DFT results

- carbon impurity diffusion along the Σ7 [$\bar{1}$11](321) STGB of FCC copper: RPBE (remark: the same calculation in r2SCAN missed its lab check) ΔE for moving the solute from its most stable bulk Cu site to the segregation site (negative = downhill) -0.46 eV